Calculated properties

We ran r2SCAN+rVV10 on the cubic Laves phase HfMo2(111)/tetragonal WSi2(110) interface and found that its W_sep is 4.85 J/m2, its shortest distance across the interface is 2.59 Å and its contact potential difference V_CPD is 0.55 eV.